r²SCAN+rVV10 run on Rb3Pa2PuTe6 (C2/m) finished: E_form = -1.26 eV per atom
DFT-r2SCAN run on SrAuZn2Al (I4mm) finished: E_form = -0.42 eV per atom
DFT-r2SCAN run on AlNi₁₄Mn (#123) finished: E_form = -0.13 eV per atom
r²SCAN+rVV10 run on Rb2K2HgAs2 (R-3m) finished: E_form = -0.54 eV per atom